First-principles data

BaAuGe, film with its surfaces parallel to the (11-20) planes, approximately 9 Å thick, indexed in the ordered unit cell, with La on the outermost Ba sites | TM | work function φ: 3.68 eV
LaRhSn$_2$(100) surface (space group Cmcm), 11.3 Å thin film | PBEsol | work function φ: 3.78 eV